orthorhombic HfCuTlTe3 (Pnma) by derived from AMSET without the carriers' screening of phonons (r2SCAN's bands fitted to HSE06's, with spin-orbit coupling), and from the phonons' Boltzmann equation (r2SCAN+rVV10) => figure of merit zT at 600 K and optimal electron doping, with κl scaled from its 300 K value 1.83
MnV2O6 (P42/mnm) by derived from displacements and Berry phases for the dielectric response (r2SCAN+U) => mean wavenumber of the polar vibrational modes 100 cm⁻¹